Q: What does HSE06 hybrid DFT give for monoclinic BiAg2Ca2Sb in Pm?
A: The theoretical E_g (direct) is 0.16 eV and the theoretical E_g^SOC is 0.00 eV.

Task: estimate the HSE06 hybrid DFT result for monoclinic NaBS4O14 in P21/c.
Answer: theoretical E_g (direct) 7.88 eV and theoretical E_g^SOC 7.87 eV

Q: What does HSE06 hybrid DFT give for monoclinic Fe2KI8 in C2/m?
A: The theoretical E_g (direct) is 1.30 eV and the theoretical E_g^SOC is 1.10 eV.

Task: estimate the HSE06 hybrid DFT result for monoclinic C6H3ClN2O5 in P21.
Answer: theoretical E_g (direct) 2.67 eV and theoretical E_g^SOC 2.58 eV